First-principles data

HSE run on manganese tin telluride Mn2SnTe4 (Cmmm) (remark: not the ground state) finished: D(E) averaged from about 0.2 eV below to about 0.2 eV above E_F = 0.146 states/eV per atom, maximum site-projected spin moment = 4.602 Bohr magnetons
AM05 run on cesium rubidium gold phosphide CsRbAuP (Ama2) (remark: doubtful: it includes the strain energy of another functional's geometry) finished: E_form = -0.4 eV atom⁻¹